SnGe3O8 (space group C2/m), +2% uniaxial strain along [100], other dimensions held by DFT (r2SCAN) => harmonic mean of the directional hole effective masses 1.410 m_0, energy relative to the unstrained structure 3.156 meV/atom, uniaxial stress σ (positive in tension) 5.612 GPa